Calculated properties

When monoclinic Sr2LaTaO6 (C2/m, monoclinic) is calculated with r2SCAN, the B/G ratio is 2.78, the longitudinal sound velocity is 5.54 km/s, the shear-wave speed cs is 2.74 km/s, the average speed of sound is 3.07 km/s, the Debye temp. is 369 K and the minimal lattice thermal conductivity (k_min) is 1.0 W/m·K. We ran r2SCAN on orthorhombic Sr2MgIn (Cmcm, orthorhombic) (remark: metallic, and in good metals electrons carry most of the heat) and found that its B/G ratio is 1.56, its longitudinal sound velocity is 3.67 km/s, its shear-wave speed cs is 2.16 km/s, its average speed of sound is 2.39 km/s, its Debye temp. is 218 K and its minimal lattice thermal conductivity (k_min) is 0.42 W/m·K.